Simulation summary

(21-32)-oriented V5Si3N surface (P63/mcm); r²SCAN; surface energy: 2.49 J/m2
La3Ni3Sn4 intermetallic (I-43d), (100) slab, NM calculation; r²SCAN; surface energy: 0.94 J/m2